| Formula | System | Method | Separation between the S and H atoms of the second reactant's reacting bond [Å] | Mayer bond order of the second reactant's reacting sulfur–hydrogen bond | Hirshfeld partial charge on the S atom of the second reactant [e] |
|---|---|---|---|---|---|
| the gas-phase oxidative addition Ru(PhEt) + H2S → RuH(PhEt)(SH) | PhEt: ethylbenzene | ωB97X-D3(BJ) | 1.34 | 0.99 | -0.13 |